crystal & symmetry & theory & result \\
\hline
rhombohedral CsF₃Ge & R3m, no. 160 & the Bethe-Salpeter equation (on r²SCAN's bands) & BSE binding energy of the lowest singlet exciton 0.984 eV; first bright exciton energy above S_1 0.000 meV; offset above S_1 of the lowest singlet exciton that is not optically dark 0.000 meV; total oscillator strength of the lowest bright exciton 4.84 per nm³; oscillator strength of the first bright exciton along its strongest polarization direction 7.3 per nm³; energy of the lowest singlet exciton relative to the lowest triplet 1201.2 meV \\
tetragonal Cl₂RbTl & P4/mmm, no. 123 & the Bethe-Salpeter equation (on r²SCAN's bands) & BSE binding energy of the lowest singlet exciton 0.400 eV; first bright exciton energy above S_1 0.000 meV; energy of the lowest singlet exciton relative to the lowest triplet 426.0 meV \\
tetragonal KLi₁₂NaS₇ & P4/nmm, no. 129 & the Bethe-Salpeter equation (on r²SCAN's bands) & BSE binding energy of the lowest singlet exciton 0.347 eV \\
tetragonal BaBr₂F₂Sn & P4mm, no. 99 & the Bethe-Salpeter equation (on r²SCAN's bands) & BSE binding energy of the lowest singlet exciton 0.346 eV; first bright exciton energy above S_1 0.000 meV; total oscillator strength of the lowest bright exciton 0.48 per nm³; oscillator strength of the first bright exciton along its strongest polarization direction 1.4 per nm³; energy of the lowest singlet exciton relative to the lowest triplet 344.7 meV \\